crystal; symmetry; theory; density ρ [g/cm^3]; formation energy with respect to competing phases [meV atom⁻¹]; atomization energy per atom [eV atom⁻¹]; D(EF) [per eV per atom]
intermetallic CeRhAl; Pnma; r2SCAN; 7.56; -30; 5.22; 1.11